Crystal, Space group, System, Functional, Result
Bi3AsTe6, R3m, -, r²SCAN, E_form -0.18 eV atom⁻¹
BiInS, "C2/m, no. 12", -, vdW-DF3-opt2, crystal density 6.71 g cm⁻³; energy above the convex hull of competing phases 52 meV/atom
NaGdI4, P2/c, -, r²SCAN, total magnetic moment per atom 0.00 Bohr magnetons per atom
Gd2AuGe, Amm2, neutral Au vacancy, r²SCAN, vacancy-induced change in total magnetic moment 0.91 μB